Calculated properties

formula & symmetry & case & method & remark & result & observed \\
\hline
Sn5Se6 & C2/m & - & MACE-MPA-0 (machine-learned potential) & - & lowest optical phonon at the zone centre (negative if imaginary) 52.37 cm⁻¹ & - \\
Co2Pt5Ni3 & C2/m & -0.8% biaxial strain in the (001) plane & r2SCAN meta-GGA & - & density of states within about 0.2 eV of the Fermi level 0.855 states/eV per atom; spin polarisation near the Fermi level -62.03 %; largest spin moment on one atom 2.156 μB & - \\
BaSrRu2O6 & P63/mmc & at 6 GPa & DFT (PBEsol) & - & density of states within about 0.4 eV of the Fermi level 0.573 states/eV per atom & - \\
cubic BaTiO3 & Pm-3m & -1.6% biaxial strain in the (001) plane & DFT (PBEsol) & doubtful & hole mass (harmonic mean over directions) 1.138 m_e & - \\
ordered NbCoSi$_{0.25}$Ge$_{0.75}$ & P$\bar{4}$3m, #215 & - & DFT (PBEsol) & - & density 7.972 g/cm³; mean distance to the nearest neighbour 2.427 Å; lattice constant a 5.623 Å; mean distance from the Nb site to its 4 nearest neighbours 2.435 Å & - \\
SnSi3 & Pmmn & - & rSCAN & - & calculated band gap 0.5 eV & - \\
Ti5VC6 & C2/m & - & DFT (PBEsol) & - & energy of formation -0.9 eV/atom & - \\
VMnGa & I4mm, #107 & - & MACE-MPA-0 (machine-learned potential) & - & lowest optical phonon at the zone centre (negative if imaginary) 133.0 cm⁻¹ & - \\
C$_4$HClN$_2$S$_2$ & P2$_1$/c, #14 & at 1.5 GPa & r2SCAN+D3(BJ) & without LO-TO splitting & top optical phonon 3172 cm-1 & - \\
Ir$_3$Sn$_4$ & C2/m, #12 & -3.6% uniaxial strain along [100], other dimensions held & DFT-LDA & - & density of states within about 0.2 eV of the Fermi level 0.530 states/eV per atom & - \\
α-NbO2 & I41/a & +2.4% shear strain between [001] and [110] & DFT (PBEsol) & - & calculated band gap 0.4 eV & unstrained NbO2 (I41/a): band gap 0.88 eV \\
FeZn$_2$Al$_6$ & P$\bar{6}$2m, #189 & +1% biaxial strain in the (0001) plane, other dimensions held & PET-OMat-S (machine-learned potential) & - & energy relative to the unstrained cell 1.964 meV/atom; mean in-plane stress, positive in tension 2.026 GPa & - \\
FeRh6Pd & Pmm2 & - & DFT (PBEsol) & not the ground state & net moment 0.5 μB/atom & - \\
TlVF$_8$ & Amm2, #38 & - & GW (G0W0 from r2SCAN) & - & calculated smallest direct gap 4.910 eV & - \\
Pb$_2$H$_3$I & P$\bar{3}$m1, #164 & - & RPA@r2SCAN & - & energy of formation 0.2 eV/atom & - \\
Mg$_2$PtAl & P6$_3$/mmc, #194 & - & DFT (PBEsol) & without LO-TO splitting & top optical phonon 343 cm-1 & - \\
GeHF3 & P63 & at 8 GPa & DFT-LDA & - & volume 9 Å³/atom & - \\
SrEuAg2Cu2Ge4 & C222 & - & HSE06 hybrid DFT & - & density of states within about 0.2 eV of the Fermi level 0.279 states/eV per atom; spin polarisation near the Fermi level 5.84 %; largest spin moment on one atom 6.928 μB & - \\
Tl$_2$MnSnTe$_4$ & I$\bar{4}$2m, #121 & - & SOGGA & - & largest spin moment on one atom 4.189 μB & - \\
CsScS$_2$ & P6$_3$/mmc, #194 & at 0.5 GPa & DFT (PBEsol) & - & calculated band gap 1.5 eV & - \\
Be$_4$RuGe & F$\bar{4}$3m, #216 & - & optPBE-vdW & - & density of states within about 0.2 eV of the Fermi level 0.143 states/eV per atom; shear modulus (Hill average) 66.34 GPa; Young's modulus (Hill average) 174.3 GPa; elastic constant C11 318.3 GPa; elastic constant C12 74.71 GPa; elastic constant C44 43.08 GPa & - \\
C$_{12}$H$_4$F$_4$Br$_2$O$_2$ & P$\bar{1}$, #2 & - & r2SCAN+D3(BJ) & doubtful & mean electron mass 2.32 m_e & - \\
RuPdAs & F$\bar{4}$3m, #216 & - & PET-OMat-S (machine-learned potential) & - & longitudinal speed of sound in a polycrystal 5.288 km/s; transverse speed of sound in a polycrystal 2.745 km/s; elastic Debye temperature 361.7 K & - \\
NaCuSe & P6$_3$/mmc, #194 & - & DFT-LDA & doubtful: the gap is so narrow that the bands may be crossed or inverted & calculated band gap 0.1 eV & - \\